DFT results

Ta₈RuAlC₆ in P-6m2 by DFT-PBEsol -> C33 453.3 GPa, C44 126.7 GPa, Poisson's ratio νH in the Hill approximation 0.275
Cs3RbK2Sb2 in P3m1 by DFT-r2SCAN -> C33 21.27 GPa, C44 4.75 GPa, Poisson's ratio νH in the Hill approximation 0.269, longitudinal sound velocity vl (polycrystalline) 2.407 km/s, polycrystalline transverse sound velocity 1.354 km/s, elastic-constant Debye temperature TD 121.7 K
Zr₄WGe₃ in I4/mcm by DFT-r2SCAN -> C33 292.5 GPa, C44 51.26 GPa, Poisson's ratio νH in the Hill approximation 0.281, longitudinal sound velocity vl (polycrystalline) 5.469 km/s, polycrystalline transverse sound velocity 3.020 km/s, elastic-constant Debye temperature TD 379.2 K
RuGeSi in P4/nmm by BLYP -> C33 248.5 GPa, C44 50.68 GPa, Poisson's ratio νH in the Hill approximation 0.265, longitudinal sound velocity vl (polycrystalline) 5.391 km/s, polycrystalline transverse sound velocity 3.046 km/s, elastic-constant Debye temperature TD 394.3 K
Li₃Hg₂In₃S₈ in P-4 by DFT-PBEsol -> C33 57.96 GPa, C44 24.58 GPa, Γ-point frequency of the computational cell's topmost phonon branch 379.6 1/cm, Poisson's ratio νH in the Hill approximation 0.339, longitudinal sound velocity vl (polycrystalline) 3.749 km/s, polycrystalline transverse sound velocity 1.850 km/s
Zr3TiSe8 in R-3m by rev-vdW-DF2 -> C33 36.01 GPa, C44 3.24 GPa, Poisson's ratio νH in the Hill approximation 0.301
HfZr2TiN4 in P4mm by DFT-PBEsol -> C33 593.7 GPa, C44 130.5 GPa, Poisson's ratio νH in the Hill approximation 0.247, longitudinal sound velocity vl (polycrystalline) 7.574 km/s, polycrystalline transverse sound velocity 4.391 km/s, elastic-constant Debye temperature TD 649.1 K
Ca3PdAl3Ge2 in P-62m by DFT-HSE06 -> C33 127.7 GPa, C44 67.90 GPa, Poisson's ratio νH in the Hill approximation 0.212, longitudinal sound velocity vl (polycrystalline) 5.765 km/s, polycrystalline transverse sound velocity 3.483 km/s, elastic-constant Debye temperature TD 419.0 K
ordered TaW₀.₈Mo₀.₂ in P4/mmm by DFT-PBEsol -> C33 389.0 GPa, C44 74.58 GPa, Poisson's ratio νH in the Hill approximation 0.358, longitudinal sound velocity vl (polycrystalline) 4.595 km/s, polycrystalline transverse sound velocity 2.160 km/s, elastic-constant Debye temperature TD 284.6 K
V₂Co₂Zn in P4/mbm by DFT-PBEsol -> C33 304.1 GPa, C44 78.72 GPa, Poisson's ratio νH in the Hill approximation 0.353, longitudinal sound velocity vl (polycrystalline) 6.115 km/s, polycrystalline transverse sound velocity 2.912 km/s, elastic-constant Debye temperature TD 426.1 K
LaAu₂In₂ in I4/mmm by DFT-PBEsol -> C33 130.4 GPa, C44 27.89 GPa, Poisson's ratio νH in the Hill approximation 0.383, longitudinal sound velocity vl (polycrystalline) 3.355 km/s, polycrystalline transverse sound velocity 1.461 km/s, elastic-constant Debye temperature TD 171.8 K
NaGaSe₂ in I-42d by DFT-r2SCAN -> C33 27.57 GPa, C44 19.17 GPa, Γ-point frequency of the computational cell's topmost phonon branch 260.5 1/cm, Poisson's ratio νH in the Hill approximation 0.373, longitudinal sound velocity vl (polycrystalline) 3.330 km/s, polycrystalline transverse sound velocity 1.500 km/s
Pt₄AgZn₅ in P4/mmm by DFT-PBEsol -> C33 207.8 GPa, C44 78.01 GPa, Poisson's ratio νH in the Hill approximation 0.328, longitudinal sound velocity vl (polycrystalline) 4.324 km/s, polycrystalline transverse sound velocity 2.188 km/s, elastic-constant Debye temperature TD 301.3 K
Ni3B in I-4 by DFT-PBEsol -> C33 392.7 GPa, C44 100.9 GPa, Poisson's ratio νH in the Hill approximation 0.368
YScSi in I4/mmm by DFT-PBEsol -> C33 188.7 GPa, C44 45.14 GPa, Poisson's ratio νH in the Hill approximation 0.233, longitudinal sound velocity vl (polycrystalline) 5.947 km/s, polycrystalline transverse sound velocity 3.507 km/s, elastic-constant Debye temperature TD 412.4 K
WRuCu2 in P4/mmm by DFT-HSE06 -> C33 263.1 GPa, C44 112.9 GPa, Poisson's ratio νH in the Hill approximation 0.374, longitudinal sound velocity vl (polycrystalline) 4.953 km/s, polycrystalline transverse sound velocity 2.221 km/s, elastic-constant Debye temperature TD 315.2 K
TiPdIn in P-62m by DFT-PBEsol -> C33 148.9 GPa, C44 58.66 GPa, Poisson's ratio νH in the Hill approximation 0.332, longitudinal sound velocity vl (polycrystalline) 4.840 km/s, polycrystalline transverse sound velocity 2.427 km/s, elastic-constant Debye temperature TD 315.7 K
Ta₄VMo in P4/mmm by DFT-PBEsol -> C33 321.3 GPa, C44 55.35 GPa, Poisson's ratio νH in the Hill approximation 0.356, longitudinal sound velocity vl (polycrystalline) 4.604 km/s, polycrystalline transverse sound velocity 2.180 km/s, elastic-constant Debye temperature TD 287.1 K
ordered ScCoGe₀.₅Si₀.₅ in P4mm by DFT-PBEsol -> C33 189.3 GPa, C44 58.04 GPa, Poisson's ratio νH in the Hill approximation 0.266, longitudinal sound velocity vl (polycrystalline) 6.235 km/s, polycrystalline transverse sound velocity 3.523 km/s, elastic-constant Debye temperature TD 472.3 K
Ti₅GaSb₂ in I4/mcm by DFT-PBEsol -> C33 220.0 GPa, C44 58.19 GPa, Poisson's ratio νH in the Hill approximation 0.267, longitudinal sound velocity vl (polycrystalline) 5.824 km/s, polycrystalline transverse sound velocity 3.282 km/s, elastic-constant Debye temperature TD 421.4 K
YRhPO in P4/nmm by DFT-PBEsol -> C33 145.0 GPa, C44 40.33 GPa, Poisson's ratio νH in the Hill approximation 0.309, longitudinal sound velocity vl (polycrystalline) 5.383 km/s, polycrystalline transverse sound velocity 2.829 km/s, elastic-constant Debye temperature TD 381.1 K
Zr₂V₃Al in R-3m by DFT-PBEsol -> C33 233.2 GPa, C44 49.10 GPa, Poisson's ratio νH in the Hill approximation 0.363
SrCa₂LaIr in P4/mmm by DFT-HSE06 -> C33 99.41 GPa, C44 18.05 GPa, Poisson's ratio νH in the Hill approximation 0.266
YPt₂Pd₃ in R-3m by DFT-PBEsol -> C33 286.1 GPa, C44 47.84 GPa, Poisson's ratio νH in the Hill approximation 0.347, longitudinal sound velocity vl (polycrystalline) 4.422 km/s, polycrystalline transverse sound velocity 2.138 km/s, elastic-constant Debye temperature TD 283.6 K